Computed values

[DFT-r2SCAN] O6SrTe2 (space group P3): enthalpy of formation = -1.59 eV atom⁻¹